Simulation summary

Calculations on an O atom (bonded to 4 In; 3.82 Å from the defect) at an O vacancy (charge 0; the missing O was bonded to 4 In; nearest metals In at 1.8 Å, In at 2.0 Å, In at 2.4 Å, In at 2.7 Å and In at 3.9 Å) in amorphous In-Ga-Zn-O (In:Ga:Zn = 10:1:1) with r2SCAN meta-GGA (remark: such values missed their lab check; a learned potential made the glass) yield an electric quadrupole coupling constant C_Q of the O-17 nucleus of 1.12 MHz and an EFG asymmetry parameter η of 0.88.
Calculations on an O atom (bonded to 3 In and 1 Zn at 2.05 to 2.29 Å) in non-crystalline In-Zn oxide of metal composition In:Zn = 1:5 (melt-quench model no. 5, without defects) with HSE06 on r2SCAN geometries (remark: such values missed their lab check; a learned potential made the glass) yield an electric quadrupole coupling constant C_Q of the O-17 nucleus of 2.49 MHz.
With r2SCAN meta-GGA, we obtain for an O atom (bonded to 3 Ga at 1.85 to 2.02 Å) in Ga2O3 (amorphous) (melt-quench model no. 8, without defects) (remark: such values missed their lab check; a learned potential made the glass) an electric quadrupole coupling constant C_Q of the O-17 nucleus of 6.48 MHz and an EFG asymmetry parameter η of 0.18.
Calculations on an O atom (bonded to 3 Ga; 3.82 Å from the defect) at interstitial H (charge +1; as a hydroxyl; nearest metals Ga at 2.3 Å, Ga at 2.5 Å, Ga at 2.7 Å, In at 2.9 Å and In at 3.1 Å) in non-crystalline In-Ga oxide of metal composition In:Ga = 1:5 with r2SCAN meta-GGA (remark: such values missed their lab check; a learned potential made the glass) yield an electric quadrupole coupling constant C_Q of the O-17 nucleus of 5.05 MHz and an EFG asymmetry parameter η of 0.10.